ordered Al0.5Ga1.5O3 [R3, rhombohedral], -1.5% biaxial strain in the (0001) plane by GGA-PBE -> electron effective mass 0.27 m0
lead(II) metasilicate [R32, rhombohedral] by GGA-PBE -> electron effective mass 0.35 m0